Q: What does HSE06 give for the ordered W$_{0.625}$Mo$_{0.375}$ (110) surface [P4/mmm, no. 123] (6.7 Å film)?
A: The work function is 4.9 eV.

Q: What does PBEsol give for a (100) film of TbIr2Ge2 (about 8 Å thick, with Pt for the outermost Ir)?
A: The work function is 4.3 eV.

Q: What does HISS give for the ordered SnAs$_{0.8}$P$_{0.2}$ (100) surface [I4/mmm, no. 139] (6.0 Å film) (remark: doubtful: the cell's symmetry or starting geometry may have kept it from a lower structure)?
A: The work function is 4.9 eV.

Task: estimate the WC result for the (110) surface of Ti2WCu [P4/mmm] (8.9 Å film).
Answer: work function 4.5 eV

Task: estimate the vdW-DF2 result for a 2D sheet of GeTiTe$_3$ (remark: doubtful).
Answer: work function 5.0 eV

Q: What does PBEsol give for the YMg$_2$ (001) surface [I4$_1$/amd, no. 141] (6.9 Å film)?
A: The work function is 2.9 eV.

Q: What does HSEsol give for a film, in (110) orientation, of Mo$_4$W$_3$Nb$_4$ (about 9 Å thick (on the ordered crystal's own axes), with Co for the outermost W) (remark: doubtful)?
A: The work function is 4.1 eV.

Task: estimate the r2SCAN result for a film, in (101) orientation, of Al$_4$Rh$_5$Zr (about 9 Å thick (on the ordered crystal's own axes)).
Answer: work function 3.9 eV

Task: estimate the HSEsol result for the Rh$_3$MnSc$_2$ (010) surface [Cmmm, no. 65] (19.7 Å film).
Answer: work function 4.0 eV

Task: estimate the vdW-DF2 result for the rutile vanadium(IV) oxide (110) surface [P4$_2$/mnm, no. 136] (9.6 Å film).
Answer: work function 5.7 eV
Measurements on VO2 (P21/c) find a work function of 4.81 eV.

Task: estimate the PBEsol result for the Au$_4$Lu (100) surface [I4/m, no. 87] (9.9 Å film).
Answer: work function 4.7 eV

Task: estimate the r2SCAN result for the SnPd$_4$Sc$_2$Mg (11$\bar{2}$0) surface [R$\bar{3}$m, no. 166] (9.1 Å film).
Answer: work function 3.9 eV

Q: What does r2SCAN give for the In$_3$PdIr$_2$Mg$_3$ (10$\bar{1}$0) surface [P$\bar{6}$2m, no. 189] (6.6 Å film)?
A: The work function is 4.2 eV.

Q: What does PBEsol give for the (100) surface of TiW2Mn [P4/nmm] (4.3 Å film)?
A: The work function is 4.6 eV.

Q: What does r2SCAN+SOC give for the Ga$_5$Ti$_2$ (100) surface [P4/mbm, no. 127] (9.0 Å film)?
A: The work function is 3.9 eV.

Q: What does r2SCAN+SOC give for the hexagonal tantalum heminitride (11$\bar{2}$0) surface [P$\bar{3}$1m, no. 162] (7.9 Å film)?
A: The work function is 3.9 eV.